Compound  Symmetry  System  Method  Formation enthalpy [eV]
VSiO3  C2/c  neutral Si vacancy, Si-rich  r2SCAN+U  5.3